Computed values

Ge dangling bond (backed by two Si and one Ge) with added OH near the interface of SiO2 on relaxed Si0.5Ge0.5(001), at a depth of 1.4 Å in the Si0.5Ge0.5 from interface 1 by r²SCAN (remark: one site in one model; shallow levels aren't counted; a lower structure may be missing; its depth differs with its charge) -> thermodynamically stable charge state for all Fermi levels in the Si0.5Ge0.5 gap 0.00 e
amorphous InZnO_x (In/Zn = 5/1), O atom (bonded to 3 In; 3.29 Å from the defect) at two interstitial H from a split H2 (charge 0; as one H on metal and a hydroxyl; the metals nearest to either H are In at 1.8 Å, Zn at 2.3 Å, In at 2.6 Å, In at 2.8 Å and In at 3.2 Å) by HSE06 on r2SCAN geometries (remark: such values missed their lab check; a learned potential made the glass; the sign means little, as η is near 1) -> oxygen-17 quadrupolar coupling C_Q 5.48 MHz
bare Ru(0001), C atom (bonded to 3 H and C; one of 2 alike) of intact adsorbed HNEt2, coverage 0.99 per nm² by r2SCAN on r2SCAN+rVV10 geometries -> ground-state partial charge on C from Bader analysis -0.02 e, QTAIM charge of C in the presence of the core hole, including the hole's charge -1.11 e, adsorbate's uptake of Bader electrons in response to core ionisation (overstates the charge transfer) 0.38
third intermediate in the aqueous cleavage of the Si-O bond of Si(OH)3-OHf(OH)3 (a cluster model of a silicate of Hf) by H3PO4, 3 further explicit waters, etchant at 1 mol/L, associative path; at this point: adduct by ωB97M-V/SMD//B3LYP-D4 -> Si-O WBO (bond to leaving group) 0.46, central Si atomic charge (IAO) 1.89 e, IAO atomic charge on the departing O atom -0.82 e
a shorted capacitor of polar (Pca21) HfO2 (001) between Ti-ended TiN(111) electrodes, 8 cation planes thick, rock-salt TiN strained to fit the film, abrupt single-domain model, polarization counted from cubic fluorite, with 1/2 O removed for each outermost cation at its top interface by LDA on r2SCAN+rVV10 geometries (remark: not checked against measurements) -> energy difference between polarization states (up minus down) -0.19 J m⁻²
formation of SiH3(NH2) and Si(NH2)(OOH)(OSiH3)2 from Si(NH2)(OSiH3)2(NHSiH3) and H2O2 in aqueous solution, solutes in molecular (undissociated) form, 1 M in pure water, implicit solvation only by ωB97M-V/SMD//B3LYP-D4 (remark: checked against only a few measurements) -> G(products) − G(reactants) at 25 °C -14.5 kJ mol⁻¹, electronic reaction energy -11.9 kJ mol⁻¹
single nickel adatom on silver (111) subjected to 3% in-plane biaxial compression by PBEsol (remark: not checked against measurements) -> activation energy for adatom hopping along the easiest direction 0.054 eV
adsorbed Nb cluster of size n = 6 on Ir(111), lowest-energy structure found, unreacted with the surface by r2SCAN+rVV10 (remark: this method missed its lab check) -> energy gain per atom on clustering of isolated adatoms (positive if clustering is favourable) -0.33 eV, formation energy per atom with respect to bulk metal 0.00 eV, average binding energy per atom of the supported cluster, free-atom reference (positive = bound) 6.76 eV, E_frag (4 + 2 atoms, fragments adsorbed) 0.03 eV, E_frag (3 + 3 atoms, fragments adsorbed) 0.18 eV